Simulation summary

1. Ba2SeH2 (I4/mmm), +0.5% (100) biaxial strain: DFT-PBEsol calculated minimum vertical band gap 2.017 eV
2. Ga4AlP2As3 (R3m), +1.5% (0001) biaxial strain: DFT-HSE06 calculated minimum vertical band gap 1.694 eV, strain energy per atom 5.501 meV/atom, average in-plane normal stress (+ tensile, − compressive) 2.615 GPa